hydroxylated monoclinic HfO2(-111), with 2.3 terminal OH and 2.3 bridging OH per nm², band of the antisymmetric Si-Cl stretch of Cl bonded to Hf and Si (one mode per cell) at the reacting site after the step O-H* + Si(nPr)Cl3 → O-Si(nPr)Cl2* + HCl, 1.3 nm² cell; r2SCAN+rVV10 (remark: not checked against measurements; the product may have lower forms); out-of-plane IR intensity per cell: 3.6 km/mol